Computed values

Task: estimate the r2SCAN+rVV10 result for an unsupported (111) nanosheet comprising 5 cationic layers of orthorhombic Pca21-ZrO₂ (polar axis c, with 2 H2O taken up on each face and 1 × (H⁺ taken off on the positive face and H⁺ added on the negative face) per 46 Å² cell) (remark: not checked against measurements).
Answer: interlayer spacing between cation layers 1 and 2 (numbered from the positively polarized surface) 2.965 Å, interlayer spacing between cation layers 2 and 3 (numbered from the positively polarized surface) 2.957 Å, interlayer spacing between cation layers 3 and 4 (numbered from the positively polarized surface) 2.964 Å and interlayer spacing between cation layers 4 and 5 (numbered from the positively polarized surface) 2.966 Å